Computed values

Crystal  Symmetry  Method  Remark  Result
cubic ordered Mg$_{0.5}$Cd$_{0.5}$Ni$_2$O$_4$  F$\bar{4}$3m, no. 216  CHGNet 0.3.0 (machine-learned potential)  without LO-TO splitting  highest phonon wavenumber at q = 0 (without LO–TO splitting) 624 cm⁻¹
rhombohedral PbMgO$_3$  R3c, no. 161  r2SCAN+rVV10  -  computed band-gap energy 1.4 eV